DFT results

Q: What does PBEsol on HSE06 geometries give for substitutional iron in silicon (Si) (charge -1, spin 5/2, about Td symmetry, nucleus: Si with 3 Si at 2.34 Å and 1 Fe at 2.39 Å, 2.39 Å from the atom with the most spin, mean of 4 alike) (remark: not a gapped ground state in this method; the isotropic part lacks core polarization)?
A: The isotropic hyperfine constant a(²⁹Si) is -4.82 MHz and the axial spin-dipolar term b of the ²⁹Si A-tensor (A∥ = a_iso + 2b) is -3.05 MHz.